Simulation summary

DFT (PBE) gives ordered Ba0.5Sr0.5ZrO3 in #123 a relative energy vs. the Amm2 polymorph of -0.07 meV per atom. DFT (r2SCAN) gives potassium niobate (KNbO3) in #99 (remark: doubtful: it includes the strain energy of another functional's geometry) a relative energy vs. the Amm2 polymorph of 1.71 meV per atom.